According to ωB97X-D3(BJ), the product complex of the gas-phase ligand exchange NiCl2 + AlH3 → NiHCl + AlH2Cl (triplet) has a Cl-Al Mayer bond order (additional bond between the two reactants) of 0.81, a total Hirshfeld charge on the first reactant's atoms of -0.04 e and a net spin population on the first reactant's atoms of 1.79. According to ωB97X-D3(BJ), the product complex (PC) for the ligand exchange IrCl3(g) + AlH3(g) → IrHCl2(g) + AlH2Cl(g) (S = 1) has a Cl-Al Mayer bond order (additional bond between the two reactants) of 0.81, a total Hirshfeld charge on the first reactant's atoms of -0.21 e and a net spin population on the first reactant's atoms of 1.92.